Relaxed structures from a DFT study of N on O's site near the interface of amorphous Al2O3 on amorphous InGaZnO4

They can include metastable forms and reference structures, such as a clean host or a free molecule. Learned potentials proposed many of the starting structures, and made any amorphous part.

A periodic cell (Al104Ga40In40NO315Zn40, charge -1), relaxed in HSE06:
540
Lattice="11 11 0 -11 11 0 0 0 25.6374" pbc="T T T"
Ga -2.656 14.665 0.082
O -3.407 9.469 0.219
O 7.61 9.465 0.209
O 0.291 9.968 0.214
O -1.26 15.868 0.169
Ga -2.696 3.768 0.306
O 0.283 20.947 0.263
In 2.57 14.95 0.423
In 2.602 3.971 0.49
O -5.294 7.183 0.609
O 5.733 7.2 0.636
Zn -4.061 11.232 0.674
Zn 6.958 11.217 0.667
Zn -7.473 11.566 0.674
Zn 3.551 11.574 0.654
In -7.408 7.492 1.045
In -1.559 9.128 1.034
Ga -5.3 5.301 1.061
O -1.993 5.345 1.068
In -0.028 6.164 1.139
In 3.608 7.538 1.052
O 1.41 7.742 1.106
O -5.222 14.219 1.129
Ga -5.28 16.311 1.073
O 1.474 18.779 1.131
In -1.602 19.987 1.122
O 5.902 14.22 1.164
In 0.062 17.173 1.168
O 3.862 5.419 1.275
O 3.864 16.372 1.304
Zn -0.198 14.059 1.48
O -1.919 2.708 1.618
Zn -0.007 2.915 1.625
O 3.351 9.827 1.557
O -7.635 9.863 1.607
O -7.958 13.231 1.635
O 3.096 13.235 1.615
O 0.395 0.998 1.749
O 0.29 12.09 1.668
O -2.129 13.837 1.658
Zn -9.517 9.663 1.838
Zn 1.47 9.685 1.799
O 0.929 4.506 2.182
O 0.916 15.467 2.221
O -5.142 11.324 2.338
O 5.825 11.286 2.327
O -1.334 7.574 2.502
O -2.201 10.618 2.464
O 8.789 10.59 2.494
N -1.343 18.341 2.453
Ga -5.164 13.15 2.556
Ga 5.823 13.108 2.56
O -4.589 5.577 2.846
Zn -2.536 5.808 2.918
O -4.574 16.575 2.867
Ga -0.637 11.376 3.047
O -6.667 7.723 3.054
O 4.295 7.728 3.071
Ga 10.373 11.287 3.081
Zn -2.567 17.066 3.26
In 4.281 9.915 3.439
Ga -8.148 13.034 3.434
Ga 2.849 13.054 3.403
Zn -2.145 2.858 3.525
O 0.4 9.784 3.457
In -6.719 9.899 3.477
O 0.405 20.722 3.494
Zn -2.198 13.944 3.556
O 1.059 6.746 3.703
O 7.165 13.059 3.828
O 1.159 17.734 3.755
Ga -0.25 8.024 3.932
O -3.87 13.101 3.871
O -6.395 13.699 3.867
O 4.617 13.67 3.872
Ga -0.257 18.915 3.89
Ga 1.36 4.899 3.963
Zn -5.981 15.696 3.986
Zn 5.02 15.68 3.954
Ga 1.398 15.886 3.96
In -3.616 10.937 4.125
In 7.393 10.912 4.142
O 2.897 11.366 4.079
O -8.084 11.375 4.164
O -1.689 4.555 4.261
Zn 2.871 7.148 4.257
In -4.963 7.348 4.267
In 5.957 7.362 4.345
O -1.722 15.592 4.348
Zn 2.953 18.127 4.275
O 1.657 3.033 4.366
O -4.956 9.406 4.409
O 6.01 9.414 4.433
O 1.703 14.02 4.414
O -0.879 1.456 4.491
O -0.899 12.506 4.479
O 3.223 5.21 4.556
O 3.259 16.186 4.579
O -3.088 6.922 4.994
Zn -9.397 10.157 5.015
Zn 1.604 10.22 5.008
O -7.989 8.854 5.127
O 2.956 8.859 5.122
O -3.189 17.895 5.111
O -2.248 10.097 5.496
O 8.734 10.077 5.539
Ga -5.284 13.415 5.492
Ga 5.714 13.412 5.494
O 6.18 15.217 5.525
O -4.845 15.231 5.574
Zn 0.132 2.968 5.66
O -0.372 8.144 5.729
Zn 0.122 13.995 5.659
O -0.39 19.088 5.704
O 0.864 4.93 5.881
In -2.758 5.026 5.943
O 0.872 15.912 5.888
O -4.422 11.885 5.953
O 6.585 11.89 5.952
O -5.911 6.865 6.119
In -2.765 15.983 6.053
O 5 6.858 6.158
In 2.795 4.04 6.354
In 2.798 15.021 6.354
In 9.782 11.546 6.489
In -1.238 11.577 6.472
In -2.349 8.254 6.555
O -6.853 13.33 6.578
O 4.151 13.319 6.588
In -2.318 19.241 6.606
Zn 0.274 6.564 6.698
O -10.17 10.735 6.721
O 0.813 10.758 6.714
Zn 0.288 17.549 6.685
In -7.114 8.307 6.932
In 3.819 8.325 6.945
O -1.253 2.606 7.042
O -1.286 13.639 7.038
Zn -8.246 11.942 7.083
Zn 2.737 11.954 7.117
O 1.5 2.54 7.175
O 1.486 13.537 7.192
O -6.836 10.402 7.304
O 4.148 10.411 7.303
Zn -5.367 5.4 7.367
O -1.609 6.333 7.358
Zn -5.398 16.412 7.403
O -1.597 17.306 7.404
O 1.715 7.72 7.617
O 1.74 18.706 7.603
In -4.629 10.83 7.676
In 6.379 10.826 7.672
O -3.557 4.444 7.778
O -3.931 8.831 7.813
O 7.069 8.826 7.832
Ga 0.806 9.336 7.913
O -3.596 15.437 7.864
Ga 0.83 20.315 7.918
O 3.965 4.494 8.01
O 3.992 15.499 7.995
O -2.554 11.436 8.15
O 8.448 11.433 8.158
In -2.915 13.556 8.539
In 8.095 13.568 8.504
Ga -6.592 13.722 8.554
Ga 4.422 13.727 8.551
O -0.863 20.056 8.64
O -0.87 9.078 8.661
O -4.924 12.889 8.669
O 6.091 12.9 8.662
In 0.251 3.024 8.799
In 0.245 14.032 8.808
Zn -2.432 5.523 9.001
O -6.8 8.333 9.027
O 4.179 8.351 9.04
O -7.669 12.173 9.109
O 3.336 12.184 9.123
Zn -2.424 16.51 9.053
Ga -7.114 10.228 9.19
Ga 3.884 10.246 9.194
O -5.084 6.117 9.268
O 5.883 6.135 9.289
O 1.966 9.792 9.346
O -9.023 9.773 9.355
O -0.032 1.106 9.56
O -1.552 3.802 9.63
Zn 2.243 7.623 9.592
In -4.703 8.142 9.637
In 6.279 8.152 9.649
O -0.038 12.112 9.563
Zn 2.253 18.59 9.568
O -1.551 14.789 9.656
O -5.302 10.383 9.796
O 5.697 10.397 9.794
O 1.659 3.9 10.022
In -1.628 10.925 9.982
In 9.369 10.935 9.991
O 1.663 14.903 10.022
Zn -9.328 11.522 10.137
Zn 1.664 11.53 10.146
Ga -1.014 18.907 10.142
O -2.673 7.06 10.224
Ga -1.017 7.914 10.151
O -2.675 18.061 10.239
Ga 4.681 5.299 10.379
O 0.482 6.936 10.403
O -6.493 14.441 10.376
O 4.517 14.443 10.37
Ga 4.699 16.3 10.358
O 0.484 17.926 10.399
Zn -4.867 12.238 10.562
Zn 6.142 12.255 10.56
O -2.911 12.495 10.601
O 8.094 12.51 10.597
O 3.203 6.439 10.777
O 3.219 17.432 10.761
Ga 2.859 3.025 11.193
Ga 2.87 14.028 11.187
O -1.259 9.377 11.316
O -1.254 20.375 11.305
In 1.191 5.333 11.607
In 1.186 16.323 11.61
In -1.794 2.854 11.727
O -8.82 12.415 11.723
O 2.185 12.422 11.726
In -1.802 13.836 11.748
O -7.617 9.36 11.867
O 3.374 9.367 11.87
O -5.557 5.934 12.022
O 5.432 5.935 12.039
Zn -3.461 6.268 11.966
Ga -6.777 7.519 11.984
Ga 4.215 7.523 11.995
O -5.106 8.484 11.96
O 5.883 8.488 11.96
Zn -3.466 17.267 11.977
O -5.743 12.211 12.25
O 5.257 12.221 12.245
O -0.053 3.704 12.266
O -0.058 14.692 12.273
O -2.888 4.513 12.395
Zn -6.002 10.325 12.418
Zn 4.991 10.335 12.411
O -2.893 15.511 12.401
O 2.842 4.266 12.517
O 2.842 15.266 12.513
O -0.869 1.094 12.797
O -0.861 12.089 12.806
Ga 0.954 1.259 13.075
Ga -1.207 8.934 13.112
Ga 0.96 12.276 13.079
Ga -1.212 19.93 13.102
O -2.7 7.749 13.214
O -2.712 18.755 13.213
Ga -8.715 9.105 13.347
Zn 4.355 4.893 13.446
O 0.546 8.283 13.441
Ga 2.287 9.121 13.361
Zn 4.351 15.907 13.437
O 0.538 19.273 13.433
O 3.269 7.362 13.535
O 3.27 18.344 13.521
O 0.597 16.611 13.649
O 0.602 5.617 13.652
Ga -5.057 13.029 13.705
Ga 5.932 13.04 13.706
Ga -4.312 8.428 13.767
Ga 6.677 8.433 13.77
O -3.207 13.179 13.791
O 7.781 13.181 13.793
O -9.471 10.738 13.937
O 1.543 10.76 13.947
O -5.126 14.831 14.033
O 5.872 14.844 14.026
Al 0.07 3.999 14.053
Al -3.241 4.053 14.059
O -4.747 10.177 14.083
O 6.235 10.181 14.082
Al 0.062 14.998 14.061
Al -3.243 15.054 14.067
O 1.026 2.54 14.338
O 1.034 13.551 14.346
O -1.512 9.932 14.6
O 9.48 9.931 14.59
Al 0.658 6.981 14.664
Al 0.649 17.974 14.659
O -1.549 3.815 14.838
In -1.688 12.062 14.8
In 9.301 12.064 14.79
O -1.555 14.828 14.849
O -3.522 5.572 15.038
O -3.534 16.572 15.048
O -7.895 9.214 15.12
O 3.106 9.229 15.138
O -5.25 7.593 15.221
O 5.746 7.602 15.232
Al -7.355 7.492 15.335
Al 3.65 7.505 15.345
O 4.134 5.693 15.361
O -5.673 12.439 15.386
O 5.312 12.447 15.386
O 4.131 16.689 15.36
O -0.791 7.236 15.614
O -0.807 18.221 15.601
Al -9.06 10.415 15.683
Al 1.949 10.441 15.691
Al -4.804 10.92 15.684
Al 6.179 10.926 15.681
O 3.083 3.397 15.85
Al -5.162 5.671 15.822
O 1.982 6.769 15.762
Al -5.167 16.672 15.84
O 1.975 17.765 15.753
O 3.075 14.404 15.872
Al -1.175 19.957 16.037
Al 1.413 2.522 16.089
O 0.678 4.266 16.108
Al 2.459 5.043 16.101
Al -2.356 6.486 16.056
Al -1.166 8.971 16.057
Al 1.4 13.528 16.104
O 0.668 15.27 16.122
Al 2.449 16.046 16.114
Al -2.363 17.477 16.069
O -3.166 11.302 16.234
O 7.821 11.309 16.221
O -8.771 11.987 16.317
O 2.239 12.007 16.342
O -0.468 1.874 16.45
O -2.805 8.241 16.365
O 8.193 8.236 16.377
O 0.458 9.675 16.401
O -0.468 12.88 16.437
Al -6.401 13.744 16.426
Al 4.598 13.757 16.433
O 0.449 20.64 16.393
Al -1.166 3.575 16.658
Al -1.168 14.573 16.674
O -5.466 9.736 16.795
O 5.53 9.745 16.805
O -5.25 15.084 16.794
O 5.759 15.09 16.782
Al -4.485 8.202 16.928
Al 6.51 8.209 16.937
O -2.061 5.138 17.191
O -2.917 13.795 17.242
O 8.086 13.8 17.237
O -2.074 16.133 17.21
O -7.035 7.65 17.293
O 3.964 7.663 17.302
O -4.331 6.375 17.357
O -4.342 17.379 17.371
Al -3.702 4.314 17.619
Al -3.71 15.302 17.634
O -8.287 10.135 17.68
O 2.722 10.165 17.711
Al -6.814 9.299 17.836
Al -3.091 12.144 17.787
Al 7.901 12.146 17.775
O 2.529 5.208 17.869
Al 4.186 9.31 17.855
O -6.729 12.895 17.921
O 4.299 12.933 17.947
O 2.521 16.213 17.884
O 1.537 2.575 18.062
Al 0.979 9.593 18.114
Al -8.39 12.027 18.147
O 1.53 13.585 18.096
Al 0.972 20.556 18.108
Al 2.634 12.062 18.171
Al 2.728 6.877 18.335
Al 2.75 17.873 18.357
O -0.678 3.512 18.494
O -0.691 14.505 18.52
Al -0.113 1.79 18.637
Al 1.151 4.302 18.633
O 1.374 7.95 18.565
O -0.8 9.101 18.595
O -4.514 11.527 18.647
O 6.49 11.528 18.649
O 1.379 18.925 18.587
O -0.797 20.077 18.616
O -4.253 8.478 18.704
O 6.735 8.484 18.716
O 9.33 11.805 18.745
Al -0.102 12.807 18.717
Al 1.154 15.312 18.67
O -10.131 11.203 18.818
O -1.662 11.823 18.767
O 0.124 5.747 18.891
O 0.876 11.221 18.87
O 0.103 16.738 18.907
Al -3.782 6.771 19.139
Al -1.534 5.045 19.212
Al -1.544 16.038 19.244
Al -3.799 17.776 19.151
O -3.516 4.732 19.326
O -2.047 6.828 19.322
Al -0.299 7.437 19.283
O -3.543 15.709 19.346
Al -0.307 18.421 19.318
O -2.068 17.813 19.357
Al -5.924 12.466 19.455
Al 5.127 12.501 19.482
O -6.443 9.324 19.608
O 4.551 9.343 19.636
Al -1.505 10.316 19.674
Al 9.486 10.307 19.667
Al -4.613 9.943 19.781
Al 6.383 9.956 19.797
O 3.456 6.743 19.945
O -7.678 11.827 19.886
O 3.348 11.881 19.897
O 3.503 17.73 19.951
O 1.87 4.246 20.343
O -5.024 6.372 20.346
O 5.941 6.374 20.34
O 0.453 1.923 20.43
O -5.109 13.788 20.426
O 1.867 15.269 20.378
O -3.002 10.169 20.497
O 7.995 10.171 20.503
O 0.462 12.943 20.509
O 6.014 13.788 20.452
Al -6.124 7.752 20.729
Al 4.851 7.76 20.735
Al -10.02 11.209 20.708
O -8.974 9.735 20.824
Al 0.989 11.216 20.755
Al -4.892 15.608 20.771
Al 6.171 15.611 20.79
O -1.222 4.714 20.944
O 2.073 9.758 20.861
O -5.45 11.309 20.864
O 5.572 11.341 20.882
O 0.118 7.473 21.006
Al -7.269 10.383 20.964
Al 3.763 10.469 20.959
O -1.237 15.678 20.981
O 0.098 18.444 21.037
Al 2.941 5.478 21.05
O -0.549 10.392 21.102
Al 2.976 16.479 21.071
O -0.56 21.408 21.093
O -4.768 8.766 21.425
O 6.217 8.77 21.441
Al 1.296 2.998 21.474
O 4.366 4.586 21.636
Al 1.287 14.051 21.559
O 4.4 15.554 21.628
Al -4.491 12.614 21.748
Al 0.066 5.781 21.811
Al 1.675 8.17 21.777
Al 6.623 12.646 21.815
Al 1.643 19.179 21.778
Al 0.109 16.747 21.887
O 3.63 8.233 22.006
O -7.337 8.35 21.967
O -2.813 13.175 22.027
Al -3.395 9.603 22.121
Al 7.609 9.605 22.132
O 1.832 6.28 22.157
O 8.283 13.344 22.247
Al -2.234 14.936 22.222
O 1.901 17.35 22.15
O -3.798 4.852 22.302
O -3.83 15.785 22.273
Al -2.115 4.198 22.394
O -9.982 11.496 22.508
O 2.719 13.45 22.488
O -8.303 13.47 22.489
O 0.44 3.976 22.635
O 1.019 11.451 22.559
O 0.53 15.085 22.718
O -7.132 10.944 22.756
O 3.87 10.929 22.772
Al -0.381 10.233 22.882
Al -6.852 14.371 22.901
Al 4.168 14.352 22.911
Al -0.381 21.266 22.875
O -1.931 9.058 22.968
O 9.083 9.086 22.976
O -3.999 11.087 23.011
O 7.003 11.095 22.988
O -1.194 5.94 23.093
O -5.406 13.364 23.106
O 5.63 13.37 23.116
O -1.029 16.976 23.218
O 0.779 8.85 23.271
Al -8.525 11.87 23.298
Al 2.481 11.876 23.314
O 0.792 19.905 23.273
O -5.951 6.477 23.526
O 5.106 6.454 23.591
Al -6.84 7.941 23.6
Al 4.189 7.904 23.626
Al -4.416 5.769 23.697
Al -5.65 10.829 23.73
Al 5.37 10.837 23.726
Al -2.381 12.606 23.711
Al -4.344 16.754 23.692
Al -1.702 7.462 23.761
Al -1.637 18.488 23.78
Al 8.727 12.738 23.867
O -1.774 14.365 23.879
O -1.046 11.493 24.13
O -1.68 3.556 24.199
O -3.401 7.164 24.181
O -5.604 9.129 24.221
O 5.4 9.127 24.225
O 10.018 11.551 24.167
O -3.355 18.168 24.171
Al 0.107 3.939 24.33
Al -0.115 15.283 24.415
O 2.863 8.057 24.75
O -6.928 14.483 24.662
O 4.114 14.468 24.672
O 2.867 19.105 24.744
Al 1.067 8.425 25.006
O -8.858 11.569 24.954
O 2.126 11.646 24.977
Al -5.318 13.594 25.013
Al 5.74 13.631 25.013
Al 1.071 19.442 25.018
O -4.29 4.629 25.092
O -3.509 12.926 25.106
O -4.225 15.663 25.131
O 1.019 5.139 25.215
O -0.712 7.691 25.22
Al -4.422 8.222 25.18
Al 6.6 8.216 25.169
O -5.814 11.793 25.221
O 5.219 11.802 25.22
O 7.525 12.954 25.168
O 1.228 16.257 25.197
O -0.668 18.734 25.225
O 0.567 2.583 25.344
O 0.451 13.7 25.267
Al 0.438 0.751 25.515
Al 0.399 11.876 25.452
